Compound & Space group & Case & Theory & Remark & Result & measured \\
\hline
Nb2WRuN3 & Imm2 & (100) surface, 4.2 Å film & GGA-PBEsol & - & surface energy γ 1.67 J m-2 & - \\
gadolinium aluminate & No. 12 & - & GGA-PBEsol & - & net spin moment 1.40 μ_B/atom & - \\
In2Ga3AlAs3P3 & P1 & - & HSE06@PBE & - & theoretical Eg 1.44 eV & - \\
(110) CsCl-type RuTi surface & - & 8.6 Å thick film & r2SCAN meta-GGA & - & surface energy γ 2.81 J m-2 & - \\
(112̄0) wurtzite indium(III) arsenide surface & - & 8.6 Å thick film & HSEsol & - & ionization energy 5.55 eV & InAs (F-43m): ionisation energy 5.3 eV (photoemission threshold) \\
famatinite-type Cu₃AsSe₄ & - & Sn-on-As substitution, 1 out of 4 & GGA-PBE & - & density of states within about 0.4 eV of the Fermi energy 0.384 states/eV per atom & - \\
(001) Mg₂ZnO₃ surface & No. 139 & 6.3 Å thick film & DFT-LDA & doubtful: it includes the strain energy of another functional's geometry & surface energy γ 1.17 J m-2 & - \\
InGaO₃ & No. 155 & Zn-on-In substitution, 25% Zn-doped & GGA-PBEsol & - & total spin magnetic moment of the cell 0.998 μ_B; largest single-site spin moment (m_max) 0.138 μ_B & - \\
ordered Sc₀.₅In₀.₂₅Al₀.₂₅N & No. 47 & - & GGA-PBEsol & - & directionally averaged hole effective mass (harmonic mean) 0.329 m0; maximum zone-centre vibrational frequency of the computational cell 643.8 cm^-1 & - \\
Sb & C2/m & Ge substituting for Sb, under +0.75% of biaxial strain in the (11-20) plane, 6.25% Ge & GGA-PBEsol & - & lattice parameter a 7.527 Å; b-axis length 4.230 Å; cell parameter along the c axis 4.474 Å; mean dopant–neighbour distance over the 6 closest atoms 3.017 Å; lattice volume change on a per-atom basis -1.945 % & - \\
Li₃TlTe₃ & No. 221 & Pb-on-Tl substitution, 1 out of 8 & optB88-vdW & doubtful: it includes the strain energy of another functional's geometry & ΔE_sub -0.28 eV & - \\
β-Sn & I41/amd & (100) surface, 17.8 Å film & GGA-PBE & - & surface energy γ 0.38 J m-2 & Sn (I41/amd): mean surface energy 0.68 J/m² (at the melting point) \\
(112̄0) copper chromium diselenide surface & No. 160 & 7.4 Å thick film & vdW-DF2 & - & net spin moment 0.75 μ_B/atom & - \\
ordered Hf₀.₅Zr₀.₅Mo₂ & No. 216 & Ta-on-Zr substitution, 1 out of 4 & r2SCAN meta-GGA & - & density of states within about 0.4 eV of the Fermi energy 0.519 states/eV per atom & - \\
ordered Ti₀.₆Zr₀.₄N & No. 12 & - & WC & doubtful: the k-mesh, or the interpolation on it, may be too coarse & density of states within about 0.4 eV of the Fermi energy 0.405 states/eV per atom & - \\
In2GaAs2Sb & P3m1 & Mg substituting for Ga, 1 in 4 & GGA-PBEsol & - & density of states within about 0.4 eV of the Fermi energy 0.131 states/eV per atom & - \\
ordered Ge₀.₅Sn₀.₅O₂ & No. 14 & neutral Li interstitial, relative to the pure elements, supercell of 36 atoms & GGA-PBE & - & formation enthalpy -1.19 eV & - \\
WSnSe₄ & No. 187 & Nb-on-W substitution, 1 out of 4 & DFT-LDA & doubtful: it includes the strain energy of another functional's geometry & ΔE_sub -1.73 eV & - \\
(100) In₂AlNSb₂ surface & No. 119 & 6.2 Å thick film & GGA-PBEsol & - & mean NN distance 2.424 Å; slab thickness between the outermost nuclei 5.191 Å; min. internuclear distance 2.132 Å & - \\
α-SnS & Pnma & (010) surface, 6.0 Å film & HSE06@PBE & - & theoretical smallest valence-to-conduction band gap at the same k-point 1.520 eV & bulk SnS (orthorhombic, Pnma): smallest direct gap 1.3 eV (bulk) \\
NbMn & No. 65 & - & GGA-PBE & - & lowest zone-center optical phonon frequency (negative if imaginary) 190.6 cm^-1 & - \\
LiAg & P63/mmc & (10-10) surface, 5.1 Å film & GGA-PBEsol & doubtful: it includes the strain energy of another functional's geometry & surface energy γ 0.77 J m-2 & - \\
NbW2Mo2 & Fmm2 & (010) surface, 6.7 Å film & GGA-PBEsol & - & surface energy γ 3.30 J m-2 & - \\
(112̄0) ordered Ta₀.₅Nb₀.₅N surface & No. 187 & 4.4 Å thick film & DFT-LDA & - & work function Φ 4.24 eV & - \\